{"formula": "titanium molybdenum nitride TiMoN₂", "sg": "P3̄m1", "case": "(101̄0)-oriented surface, d_slab = 4.9 Å", "xc": "PBE", "E_vac − E_F [eV]": 4.28}
{"formula": "intermetallic RhPt", "sg": "R3̄m", "case": "(101̄0)-oriented surface, d_slab = 6.3 Å", "xc": "PBE", "D(E) averaged from about 0.2 eV below to about 0.2 eV above E_F [states/eV per atom]": 1.770}
{"formula": "CaF2-type NiSi₂", "case": "(111)-oriented surface, d_slab = 15.6 Å", "xc": "PBE", "D(E) averaged from about 0.2 eV below to about 0.2 eV above E_F [states/eV per atom]": 0.321}
{"formula": "lanthanum zinc tin germanide La₂Zn₆Sn₂Ge", "sg": "Amm2", "xc": "LAK", "D(E) averaged from about 0.4 eV below to about 0.4 eV above E_F [states/eV per atom]": 0.174}
{"formula": "hafnium titanium oxide HfTiO₄", "sg": "P2/c", "case": "(001)-oriented surface, d_slab = 5.1 Å", "xc": "PBE", "valence band maximum below the vacuum level [eV]": 6.11}
{"formula": "HfZrTi2N4", "sg": "R-3m", "xc": "PBE", "heat of formation [eV atom⁻¹]": -1.71}
{"formula": "intermetallic HfCo", "case": "slab model of the (110) surface, around 9 angstroms thick, outermost hafnium swapped out for iron", "xc": "PBE", "magnetic moment [μ_B/atom]": 1.22}
{"formula": "tetragonal double perovskite Sr₂GaSbO₆", "case": "(100)-oriented surface, d_slab = 8.3 Å", "xc": "PBEsol", "valence band maximum below the vacuum level [eV]": 6.02}
{"formula": "Sb₄SeTe₅", "sg": "C2/m", "case": "(010)-oriented surface, d_slab = 6.3 Å", "xc": "r²SCAN", "remark": "doubtful: it includes the strain energy of another functional's geometry", "specific surface energy [J/m^2]": 0.44}
{"formula": "Mg₆SiGe₂", "sg": "Immm", "case": "(001)-oriented surface, d_slab = 20.2 Å", "xc": "HSE06@PBE", "remark": "doubtful: the step to a band edge, which was taken from another method's bands, may not hold here", "calculated lowest direct bandgap [eV]": 0.812}
{"formula": "FeCoNi", "sg": "I4mm", "xc": "PBEsol", "average volume per atom [Å³ per atom]": 10.6}
{"formula": "wurtzite AlAs", "case": "(112̄0)-oriented surface, d_slab = 16.2 Å", "xc": "PBEsol", "conduction band minimum below the vacuum level [eV]": 3.89, "observed": "AlAs (F-43m): electron affinity = 3.5 eV (300 K)"}
{"formula": "niobium vanadium oxide NbVO₅", "sg": "Cm", "case": "(010)-oriented surface, d_slab = 9.2 Å", "xc": "r2SCAN+D3(BJ)-ATM", "specific surface energy [J/m^2]": 0.81}
{"formula": "Mg6GaSb", "sg": "Pmm2", "case": "Sn substituting for Sb, 1 in 4", "xc": "PET-OMat-S (machine-learned potential)", "energy of substitution [eV]": -0.06}
{"formula": "intermetallic InBi", "sg": "P4/nmm", "xc": "PBE", "average v_F [10⁵ m/s]": 6.463}
{"formula": "CoNiSnSi", "sg": "P4mm", "case": "(110) surface, 4.5 Å film", "xc": "PBE", "E_vac − E_F [eV]": 4.45}
{"formula": "SrCaTi2O6", "sg": "I-42m", "xc": "PBEsol", "unit-cell parameter a [Å]": 5.413, "c-axis length [Å]": 7.813}
{"formula": "Cd4Zn4Se3Te5", "sg": "Pm", "xc": "PBE", "remark": "doubtful: it includes the strain energy of another functional's geometry", "heat of formation [eV atom⁻¹]": -0.51}
{"formula": "cubic Mg₂Ge", "case": "(111)-oriented surface, d_slab = 3.7 Å", "xc": "PBE", "average nearest-neighbor distance [Å]": 2.737, "extent of the slab's atomic coordinates along the surface normal [Å]": 1.575, "shortest interatomic distance d_min [Å]": 2.737}
{"formula": "tin germanide SnGe₃", "sg": "Fmm2", "xc": "LAK", "D(E) averaged from about 0.4 eV below to about 0.4 eV above E_F [states/eV per atom]": 0.039}
{"formula": "Zn₂SnGeN₄", "sg": "Pc", "xc": "GLLB-SC", "calculated VBM–CBM gap [eV]": 1.85}
{"formula": "zirconium oxide ZrO₂", "sg": "P4₂/nmc", "case": "neutral v_{Zr} center, 24 atoms per supercell", "xc": "PBEsol", "largest on-site spin moment [μ_B]": 0.628}
{"formula": "SrCu5", "sg": "P6/mmm", "case": "neutral Cu vacancy (6-fold site), under +3% of biaxial strain in the (0001) plane, 36-atom cell, Sr-rich", "xc": "MACE-MPA-0 (machine-learned potential)", "E_f [eV]": 0.66}
{"formula": "Nb₂AsP", "sg": "Imm2", "case": "(010)-oriented surface, d_slab = 3.4 Å", "xc": "LDA", "conduction band minimum below the vacuum level [eV]": 5.06}
{"formula": "K2PbSiTe4", "sg": "C2/m", "case": "(010) surface, 10.5 Å film", "xc": "r²SCAN", "E_vac − E_F [eV]": 4.07}
{"formula": "In₂AlNAs₂", "sg": "Imm2", "case": "(100)-oriented surface, d_slab = 5.8 Å", "xc": "PBE", "average nearest-neighbor distance [Å]": 2.293, "extent of the slab's atomic coordinates along the surface normal [Å]": 4.898, "shortest interatomic distance d_min [Å]": 1.868}
{"formula": "tungsten molybdenum chromium nitride W₂MoCrN₄", "sg": "Cm", "case": "(010)-oriented surface, d_slab = 4.2 Å", "xc": "r²SCAN", "remark": "doubtful: it includes the strain energy of another functional's geometry", "specific surface energy [J/m^2]": 2.44}
{"formula": "Ga2SbP", "sg": "P-4m2", "case": "As substituting for P, 1 in 8", "xc": "PBEsol", "unit-cell parameter a [Å]": 4.086, "c-axis length [Å]": 5.806, "doped-site bond distance d_avg, averaged over the 4 nearest neighbours [Å]": 2.496, "lattice volume change on a per-atom basis [%]": 0.763}
{"formula": "magnesium cadmium chloride MgCdCl₄", "sg": "C2/m", "case": "2D sheet, 1L", "xc": "PBE+D3", "conduction band minimum below the vacuum level [eV]": 3.66}
{"formula": "gallium aluminum arsenide Ga₃AlAs₄", "sg": "P3m1", "case": "neutral Al_{As} center (site 4 of 4), 32 atoms per supercell", "xc": "PBE", "average outward relaxation of the first-neighbor shell around the defect [Å]": 0.035, "largest displacement magnitude among host-lattice atoms [Å]": 0.069}
{"formula": "quartz (SiO₂)", "sg": "P3₁21", "case": "(0001)-oriented surface, d_slab = 5.5 Å", "xc": "HSE06@PBE", "conduction band minimum below the vacuum level [eV]": 4.33, "observed": "SiO2 (phase not stated): electron affinity = 0.9 eV"}
{"formula": "6H-ZnS", "xc": "PBE0@PBE", "calculated VBM–CBM gap [eV]": 3.95, "observed": "band gap = 3.84 eV (6H)"}